At the r²SCAN+rVV10 level, a free-standing 6-cation-layer (101̄1) slab of hexagonal P-3m1 La₂O₃ (2×1 slab supercell, top and bottom each binding 3 HF per 55 Å² cell, (hkl) in the 3.9 × 3.9 × 6.1 Å setting) (remark: not checked against measurements) shows a mean bond length of O bound to 4 cations (at the surface) of 2.40 Å, a mean Bader charge of O bound to 4 cations (at the surface) of -1.35 e, a mean bond length of OH bound to 2 cations (at the surface) of 2.66 Å, a mean Bader charge of OH bound to 2 cations (at the surface) of -0.76 e, a mean bond length of OH bound to 3 cations (at the surface) of 2.56 Å and a mean Bader charge of OH bound to 3 cations (at the surface) of -0.75 e.
At the r²SCAN+rVV10 level, a freestanding HfO₂ membrane with (110) faces and 6 cation layers, derived from the tetragonal P42/nmc polymorph (2 adsorbed NH₃ per face per 26 Å² surface unit cell, indices based on a 3.6 × 3.6 × 5.2 Å unit cell) (remark: not checked against measurements; it may have no barrier to the lower form; only metastable) shows a mean bond length of O bound to 4 cations (at the surface) of 2.20 Å, a mean Bader charge of O bound to 4 cations (at the surface) of -1.34 e, a mean bond length of OH bound to 2 cations (at the surface) of 2.29 Å and a mean Bader charge of OH bound to 2 cations (at the surface) of -0.72 e.